Crystal; Space group; Theory; Result
Zn6AuAg; R-3; r2SCAN; "400–700 nm absorption cross section per volume of a sphere in water in the small-particle limit 9.4 μm²/μm³; 700–1350 nm absorption cross section per volume of a sphere in water in the small-particle limit 3.6 μm²/μm³"
C3H9N9O2; P21; r²SCAN+rVV10 shifted to the HSE06 gap; "refractive index for 589 nm light polarised at an angle of 16° to the a-axis 1.52; refractive index along the b axis at 589 nm 1.88; refractive index n for 589 nm light polarised at 19° to the c axis 1.92"